{"formula": "Cu2VTeS3", "sg": "Cm", "xc": "HISS+SOC", "near-Fermi-level density of states (DOS, window half-width ≈ 0.2 eV) [states/eV per atom]": 0.403}
{"formula": "HCl", "sg": "P63mc", "xc": "LDA", "softest optical mode frequency at q = 0 (negative if unstable) [cm⁻¹]": -305.4}
{"formula": "WPtCu", "sg": "I4mm", "xc": "HSEsol", "near-Fermi-level density of states (DOS, window half-width ≈ 0.2 eV) [states/eV per atom]": 0.303, "average vF [10⁵ m/s]": 6.780}
{"formula": "Ti3In", "sg": "Pm-3n", "xc": "PBEsol", "heat of formation [eV atom⁻¹]": -0.2}
{"formula": "Mg2Cd5STe6", "sg": "R3m", "case": "+1.2% biaxial strain in the (0001) plane", "xc": "HSE06", "length of lattice vector a [Å]": 4.610, "c lattice constant [Å]": 77.14, "D_calc [g/cm3]": 4.943, "avg. NN distance rNN [Å]": 2.760, "distance from sulfur to the closest atom in its first coordination shell [Å]": 2.435, "longest S–neighbour distance in the first coordination sphere [Å]": 2.729}
{"formula": "Na2MoBr6", "sg": "R-3", "xc": "LDA", "near-Fermi-level density of states (DOS, window half-width ≈ 0.2 eV) [states/eV per atom]": 0.618, "DOS spin polarization near EF [%]": 100, "maximum spin magnetic moment on a single atom [μB]": 1.666}
{"formula": "TiNiCuZn", "sg": "F-43m", "xc": "PBEsol", "electron-phonon resistivity at 300 K [μΩ-cm]": 52}
{"formula": "SnGe5P6", "sg": "Cm", "xc": "rMS-RPBEl", "remark": "doubtful: it includes the strain energy of another functional's geometry", "heat of formation [eV atom⁻¹]": 0.0}
{"formula": "Na2MnSnS4", "sg": "I-4", "case": "(001) in-plane biaxial strain of +2%", "xc": "PET-OMat-S (machine-learned potential)", "maximum zone-centre phonon frequency ω_max of the modelled cell [cm⁻¹]": 343.2, "E_strain [meV per atom]": 1.498, "average in-plane normal stress (+ tensile, − compressive) [GPa]": 0.462}
{"formula": "LiThNSe", "sg": "R-3m", "xc": "r2SCAN+SOC", "conduction-band effective mass [m_0]": 0.57}
{"formula": "ScZrN", "sg": "P-6m2", "xc": "PET-OMAD-S (machine-learned potential)", "heat of formation [eV atom⁻¹]": -1.4}
{"formula": "CdHg4Te5", "sg": "I-4", "xc": "PET-OMAD-S (machine-learned potential)", "average volume per atom [Å^3/atom]": 35}
{"formula": "Sc2TeS", "sg": "R3m", "xc": "HSE06", "compression modulus [GPa]": 89}
{"formula": "LaPdNiZn", "sg": "R3m", "xc": "vdW-DF", "near-Fermi-level density of states (DOS, window half-width ≈ 0.2 eV) [states/eV per atom]": 0.521, "average vF [10⁵ m/s]": 4.331}
{"formula": "MoWV4", "sg": "F-43m", "xc": "r2SCAN", "near-Fermi-level density of states (DOS, window half-width ≈ 0.2 eV) [states/eV per atom]": 0.527}
{"formula": "NaHClBr", "sg": "Cm", "case": "(100) in-plane biaxial strain of +1.5%", "xc": "HSE06", "computed direct gap Eg,dir [eV]": 5.723}